Calculations on a surface O atom (bonded to 2 Al, and to Al of the adsorbate; accepting an H bond from O; 0.1 Å above the adsorbate-free surface's top heavy atom) beside the adsorbed product of the step O-H* + AlH3(NEtMe2) → O-AlH2(NEtMe2)* + H2 on hydroxyl-covered (0001) face of alpha-Al2O3 bearing 15.3 bridged OH groups per square nanometre (surface concentration Γ = 0.73 nm⁻²) with r2SCAN ΔSCF on r2SCAN+rVV10 geometries (remark: its lab check passed, but had no case like this; the product may have lower forms) yield an O 1s binding energy (referenced to the vacuum level of the adsorbate-free surface, calibrated to one measured line) of 534.01 eV, a ΔBE(O 1s) vs. the substrate peak of -0.23 eV, an initial-state contribution to the substrate-referenced oxygen 1s binding-energy shift of -0.44 eV and a screening component of the substrate-referenced oxygen 1s binding-energy shift of 0.21 eV.

With HSE06 ΔSCF on r2SCAN+rVV10 geometries, we obtain for a surface O atom (bonded to 3 Zr, and to Cl of the adsorbate; 0.9 Å below the adsorbate-free surface's top heavy atom) beside intact adsorbed ClF3 on hydroxylated monoclinic ZrO2(-111) surface (4.5 bridging OH/nm²) (surface concentration Γ = 0.75 nm⁻²) (remark: its lab check passed, but had no case like this; at best metastable, as a reacted form is lower) an O 1s binding energy (referenced to the vacuum level of the adsorbate-free surface, calibrated to one measured line) of 535.25 eV and a ΔBE(O 1s) vs. the substrate peak of 0.61 eV.